single Zr adatom on a free-standing pristine 1T-PtS<sub>2</sub> monolayer (adsorption configuration, supercell of 48 atoms excluding the adatom) was studied in HSE06+rVV10 on r2SCAN+rVV10 geometries, where its highest occupied molecular orbital (HOMO) energy with respect to the vacuum on the atom's side of the sheet equals -5.62 eV and its E<sub>LUMO</sub> − E<sub>vac</sub> (atom side) equals -4.40 eV.
Within HSE06+rVV10 on r2SCAN+rVV10 geometries, one Cr adatom on free-standing monolayer 1H-MoS<sub>2</sub> with one Mo replaced by Nb (adsorption configuration, supercell of 81 atoms excluding the adatom) is found to have a highest occupied molecular orbital (HOMO) energy with respect to the vacuum on the atom's side of the sheet of -5.73 eV and an E<sub>LUMO</sub> − E<sub>vac</sub> (atom side) of -3.83 eV.
one Ta atom on free-standing monolayer 1H-WS2 with a vacancy of one W and three of its S neighbours (cut from the upper face) (where it lands from above, in a periodic sheet of 77 atoms) was studied in r2SCAN+rVV10, where its highest occupied molecular orbital (HOMO) energy with respect to the vacuum on the atom's side of the sheet equals -5.42 eV and its E<sub>LUMO</sub> − E<sub>vac</sub> (atom side) equals -5.09 eV.
Within r2SCAN+rVV10, one Mo atom on free-standing monolayer h-BN with a 21.8° tilt boundary of pentagons and heptagons, with N-N bonds (where it lands from above, in a periodic sheet of 96 atoms) (remark: the cell has a second, opposite boundary) is found to have a highest occupied molecular orbital (HOMO) energy with respect to the vacuum on the atom's side of the sheet of -4.54 eV and an E<sub>LUMO</sub> − E<sub>vac</sub> (atom side) of -2.15 eV.
one Pb atom on free-standing monolayer 1H-MoS2 with one Mo vacancy (where it lands, in a periodic sheet of 80 atoms) was studied in HSE06+rVV10 on r2SCAN+rVV10 geometries, where its highest occupied molecular orbital (HOMO) energy with respect to the vacuum on the atom's side of the sheet equals -5.60 eV and its E<sub>LUMO</sub> − E<sub>vac</sub> (atom side) equals -4.78 eV.
one Pt atom on free-standing monolayer 1H-MoSe2 with two Se vacancies, one in each face and as close as they can be (where it lands, in a periodic sheet of 79 atoms) was studied in r2SCAN+rVV10, where its highest occupied molecular orbital (HOMO) energy with respect to the vacuum on the atom's side of the sheet equals -5.50 eV and its E<sub>LUMO</sub> − E<sub>vac</sub> (atom side) equals -4.29 eV.
Within HSE06+rVV10 on r2SCAN+rVV10 geometries, isolated niobium atom on a free-standing hexagonal BN monolayer with a quadruple vacancy, formed by removing one N atom and the three atoms bonded to it (adsorption configuration, supercell of 68 atoms excluding the adatom) is found to have a highest occupied molecular orbital (HOMO) energy with respect to the vacuum on the atom's side of the sheet of -6.38 eV and an E<sub>LUMO</sub> − E<sub>vac</sub> (atom side) of -4.47 eV.
Within HSE06+rVV10 on r2SCAN+rVV10 geometries, one Y adatom on free-standing monolayer 1H-MoS<sub>2</sub> with a 21.8° pentagon-heptagon tilt boundary containing S-S bonds (adsorption configuration, supercell of 120 atoms excluding the adatom) (remark: the cell has a second, opposite boundary) is found to have a highest occupied molecular orbital (HOMO) energy with respect to the vacuum on the atom's side of the sheet of -5.24 eV and an E<sub>LUMO</sub> − E<sub>vac</sub> (atom side) of -4.58 eV.
Within r2SCAN+rVV10, Bi single atom on a free-standing 1H-WSe<sub>2</sub> monolayer with a single O-for-Se substitution in the top Se layer (at the site where it settles coming from above, 81 atoms per repeat unit of the sheet) is found to have a highest occupied molecular orbital (HOMO) energy with respect to the vacuum on the atom's side of the sheet of -5.18 eV and an E<sub>LUMO</sub> − E<sub>vac</sub> (atom side) of -3.73 eV.
one Au atom on free-standing pristine monolayer h-BN, at 4% biaxial tension (where it lands, in a periodic sheet of 72 atoms) was studied in r2SCAN+rVV10, where its highest occupied molecular orbital (HOMO) energy with respect to the vacuum on the atom's side of the sheet equals -5.28 eV and its E<sub>LUMO</sub> − E<sub>vac</sub> (atom side) equals -3.82 eV.
Within HSE06+rVV10 on r2SCAN+rVV10 geometries, one V atom on free-standing monolayer 1H-MoS2 with two neighbouring empty S columns (where it lands, in a periodic sheet of 77 atoms) is found to have a highest occupied molecular orbital (HOMO) energy with respect to the vacuum on the atom's side of the sheet of -5.95 eV and an E<sub>LUMO</sub> − E<sub>vac</sub> (atom side) of -4.80 eV.
lone Sr atom on a substrate-free h-BN monolayer having a divacancy (adsorption configuration, supercell of 70 atoms excluding the adatom) was studied in HSE06+rVV10 on r2SCAN+rVV10 geometries, where its highest occupied molecular orbital (HOMO) energy with respect to the vacuum on the atom's side of the sheet equals -4.78 eV and its E<sub>LUMO</sub> − E<sub>vac</sub> (atom side) equals -1.59 eV.
Within HSE06+rVV10 on r2SCAN+rVV10 geometries, isolated Bi atom on substrate-free 1H-WS<sub>2</sub> single layer with a through-thickness S divacancy, one S atom missing from each face at the same lateral site (adsorption configuration, supercell of 79 atoms excluding the adatom) is found to have a highest occupied molecular orbital (HOMO) energy with respect to the vacuum on the atom's side of the sheet of -5.72 eV and an E<sub>LUMO</sub> − E<sub>vac</sub> (atom side) of -5.00 eV.
one Cs atom on free-standing pristine monolayer 1T-PtSe2 (where it lands, in a periodic sheet of 48 atoms) was studied in r2SCAN+rVV10 (remark: the spin state depends on the k-mesh), where its highest occupied molecular orbital (HOMO) energy with respect to the vacuum on the atom's side of the sheet equals -3.13 eV and its E<sub>LUMO</sub> − E<sub>vac</sub> (atom side) equals -2.90 eV.
Within HSE06+rVV10 on r2SCAN+rVV10 geometries, Au adatom on a free-standing 1H-WSe<sub>2</sub> monolayer with a nearest-neighbour Se divacancy in the top layer (at the site where it settles coming from above, 79 atoms per repeat unit of the sheet) is found to have a highest occupied molecular orbital (HOMO) energy with respect to the vacuum on the atom's side of the sheet of -4.78 eV and an E<sub>LUMO</sub> − E<sub>vac</sub> (atom side) of -4.06 eV.
one Sb adatom on free-standing monolayer 1H-MoS<sub>2</sub> with three vacant S columns around one ring (adsorption configuration, supercell of 75 atoms excluding the adatom) was studied in r2SCAN+rVV10, where its highest occupied molecular orbital (HOMO) energy with respect to the vacuum on the atom's side of the sheet equals -5.74 eV and its E<sub>LUMO</sub> − E<sub>vac</sub> (atom side) equals -5.37 eV.
Bi adatom on free-standing 1H-MoS<sub>2</sub> monolayer with a MoS_3 vacancy cut from the upper face, one Mo removed with three of its S neighbours (at the site where it settles coming from above, 77 atoms per repeat unit of the sheet) was studied in r2SCAN+rVV10, where its highest occupied molecular orbital (HOMO) energy with respect to the vacuum on the atom's side of the sheet equals -5.57 eV and its E<sub>LUMO</sub> − E<sub>vac</sub> (atom side) equals -5.11 eV.
Within HSE06+rVV10 on r2SCAN+rVV10 geometries, Cr adatom on a free-standing 1H-WS<sub>2</sub> monolayer with a nearest-neighbour S divacancy in the top layer (at the site where it settles coming from above, 79 atoms per repeat unit of the sheet) is found to have a highest occupied molecular orbital (HOMO) energy with respect to the vacuum on the atom's side of the sheet of -5.38 eV and an E<sub>LUMO</sub> − E<sub>vac</sub> (atom side) of -4.31 eV.
Within HSE06+rVV10 on r2SCAN+rVV10 geometries, one Cr atom on free-standing monolayer 1T-HfS2 with one S vacancy in the upper face (where it lands from above, in a periodic sheet of 47 atoms) is found to have a highest occupied molecular orbital (HOMO) energy with respect to the vacuum on the atom's side of the sheet of -4.92 eV and an E<sub>LUMO</sub> − E<sub>vac</sub> (atom side) of -4.64 eV.
Within r2SCAN+rVV10, one Mg atom on free-standing monolayer 1T-ZrS2 with one S vacancy in the upper face (where it lands from above, in a periodic sheet of 47 atoms) (remark: the spin state depends on the k-mesh) is found to have a highest occupied molecular orbital (HOMO) energy with respect to the vacuum on the atom's side of the sheet of -4.88 eV and an E<sub>LUMO</sub> − E<sub>vac</sub> (atom side) of -4.78 eV.
one Ti atom on free-standing pristine monolayer 1H-MoS2, at 4% biaxial tension (where it lands, in a periodic sheet of 81 atoms) was studied in HSE06+rVV10 on r2SCAN+rVV10 geometries (remark: the spin state depends on the k-mesh), where its highest occupied molecular orbital (HOMO) energy with respect to the vacuum on the atom's side of the sheet equals -4.58 eV and its E<sub>LUMO</sub> − E<sub>vac</sub> (atom side) equals -4.08 eV.
Within HSE06+rVV10 on r2SCAN+rVV10 geometries, Ga single atom on pristine 1H-phase MoS<sub>2</sub> monolayer, free-standing (adsorption configuration, supercell of 81 atoms excluding the adatom) (remark: the spin state depends on the k-mesh) is found to have a highest occupied molecular orbital (HOMO) energy with respect to the vacuum on the atom's side of the sheet of -4.25 eV and an E<sub>LUMO</sub> − E<sub>vac</sub> (atom side) of -3.95 eV.
Within HSE06+rVV10 on r2SCAN+rVV10 geometries, one Ga atom on free-standing monolayer 1H-WSe2 with one Se vacancy in the upper face (where it lands from above, in a periodic sheet of 80 atoms) is found to have a highest occupied molecular orbital (HOMO) energy with respect to the vacuum on the atom's side of the sheet of -5.47 eV and an E<sub>LUMO</sub> − E<sub>vac</sub> (atom side) of -4.25 eV.
Within r2SCAN+rVV10, one V atom on unsupported monolayer h-BN with a hole formed by removing one N and its three neighbours, its 6 rim atoms replaced with O (adsorption configuration, supercell of 68 atoms excluding the adatom) is found to have a highest occupied molecular orbital (HOMO) energy with respect to the vacuum on the atom's side of the sheet of -2.39 eV and an E<sub>LUMO</sub> − E<sub>vac</sub> (atom side) of -1.64 eV.